Calculations on a Ta atom (bonded to 3 O at 1.99 to 2.12 Å and 5 N at 2.19 to 2.52 Å; bonded to the added O; 0.5 Å outside the electrode's outer plane) at interstitial O (2.2 Å into the amorphous HfO2 from the electrode's outer plane) in a stack of amorphous HfO₂ sandwiched between TaN(001) electrodes with 4.8 additional O atoms/nm² with LAK ΔSCF on r2SCAN geometries (remark: atoms' shifts narrowly missed their lab check; one small model of the interface; the stack has a lower, rebuilt form) yield a Ta 4f core-level shift relative to the free TaF₅ molecule (solid BE from EF, molecular BE from E_vac) of -10.47 eV and a Ta 4f core-electron binding energy (CEBE) minus its mean inside the electrode without the defect of 1.30 eV.
With LAK ΔSCF on r2SCAN geometries, we obtain for a Ta atom (bonded to 1 O at 2.04 Å and 5 N at 2.22 to 2.28 Å; in the electrode's outer plane) in a stack of amorphous Al₂O₃ sandwiched between TaN(001) electrodes with 4.8 additional O atoms/nm² (remark: atoms' shifts narrowly missed their lab check; one small model of the interface; the stack has a lower, rebuilt form) a Ta 4f core-level shift relative to the free TaF₅ molecule (solid BE from EF, molecular BE from E_vac) of -11.73 eV and a Ta 4f core-level shift relative to the mean binding energy inside the electrode of -0.08 eV.
Calculations on a Ta atom (bonded to 5 N at 2.15 to 2.29 Å and 2 Ta at 2.73 Å; in the electrode's outer plane) in a stack of amorphous SiO₂ sandwiched between TaN(001) electrodes with 4.0 additional O atoms/nm² with LAK ΔSCF on r2SCAN geometries (remark: atoms' shifts narrowly missed their lab check; one small model of the interface) yield a Ta 4f core-level shift relative to the free TaF₅ molecule (solid BE from EF, molecular BE from E_vac) of -11.95 eV and a Ta 4f core-level shift relative to the mean binding energy inside the electrode of -0.22 eV.